Calculated properties

Within hybrid DFT (HSE06), Mg4PtCu(100) in #97 (6.4 Å thick layer) (remark: doubtful: it includes the strain energy of another functional's geometry) is found to have a surface energy γ of 1.1 J/m^2. Mg2CdHgTeSe3 in P1 was studied in DFT (r2SCAN), where its electron band mass equals 0.16 m0.